formula  system  functional  remark  0/-1 CTL referenced to the 4H-SiC VBM [eV]
C on Si's site near the interface of SiO2 on 4H-SiC(1-100)  2.8 Å into the 4H-SiC from interface 1, at a site bonded to 4 C  TASK  one site in one model; one charge is only metastable; the same calculation in HSE06 missed its lab check  3.18